Crystal  Space group  Functional  Result
C14H13CuN5O2  P-1, No. 2  r2SCAN+rVV10  mean Bader basin volume (Cu) 11.7 Å³; mean Bader basin volume (C) 9.3 Å³; mean Bader basin volume (O) 14.2 Å³; mean Bader basin volume (N) 13.6 Å³; mean Bader basin volume (H) 6.3 Å³
Sc6Mg2N  Fm-3m, No. 225  DFT (r2SCAN)  interband ε2 (0.5 eV) 56; interband ε2 (0.75 eV) 51; interband ε2 (1 eV) 40; interband ε2 (1.25 eV) 26; interband ε2 (1.5 eV) 19; interband ε2 (2 eV) 13
Sc2NiPt  P4/mmm, No. 123  DFT (r2SCAN)  electrons per atom (filled shells, Sc 3d) 1.9; band centre from the Fermi level (filled shells, Sc 3d) -2.62 eV; electrons per atom (filled shells, Ni 3d) 8.9; band centre from the Fermi level (filled shells, Ni 3d) -1.90 eV; electrons per atom (filled shells, Pt 5d) 9.0; band centre from the Fermi level (filled shells, Pt 5d) -4.11 eV
ZrTi2Cu  P4/mmm, No. 123  DFT (r2SCAN)  elastic constant (C11) 191 GPa; elastic constant (C12) 59.0 GPa; elastic constant (C13) 102 GPa; elastic constant (C33) 140 GPa; elastic constant (C44) 66.3 GPa; elastic constant (C66) 47.7 GPa
Ga4Al2Bi  C2/m  DFT (r2SCAN)  nearest neighbours (Al–Al) 2.65 Å; nearest neighbours (Ga–Ga) 2.68 Å; nearest neighbours (Ga–Bi) 3.15 Å
Ca2PtZn  P4/mmm, No. 123  DFT (r2SCAN)  absorption of a small sphere in water (400 to 700 nm) 37 μm²/μm³; absorption of a small sphere in water (700 to 1350 nm) 5.1 μm²/μm³
C16H9N3O2S2  P21, No. 4  r2SCAN+rVV10  mean electron effective mass 7.00 m_e
CaAg3O4  Pm-3n  DFT (r2SCAN)  interband ε2 (3 eV) 7.2; interband ε2 (5 eV) 4.9
NaNb2O4(AsO4)  P21/c, No. 14  r2SCAN with spin–orbit coupling  r2SCAN gap with the coupling 3.38 eV
YAu4Zn  C2/m, No. 12  DFT (r2SCAN)  width of hyperbolic range 0.00 eV; mean interband ε2 from 800 to 2500 nm 49
YScMg4Zn2  P-4m2, No. 115  DFT (r2SCAN)  states at the Fermi level 0.39 per eV per atom
TiRhPdIn  F-43m  DFT (r2SCAN)  states at the Fermi level 0.82 per eV per atom
Sc10PdAg3  P63/mmc, No. 194  DFT (r2SCAN)  mean Bader charge (Pd) -3.04 e; mean Bader charge (Ag) -2.29 e
Fr3NaBr4  Cmmm, No. 65  r2SCAN+rVV10  distance to the next valence band 0.00 eV
Li2U3V2O15  I41/amd  r2SCAN with spin–orbit coupling  valence spin splitting 0.00 meV; valence spin splitting coefficient α 0.00 eV Å; conduction spin splitting 0.00 meV; conduction spin splitting coefficient α 0.00 eV Å
Rb2LiAgF6  Fm-3m, No. 225  DFT (r2SCAN)  mean Bader charge (Rb) 0.91 e; mean Bader charge (Li) 0.93 e; mean Bader charge (Ag) 1.55 e; mean Bader charge (F) -0.71 e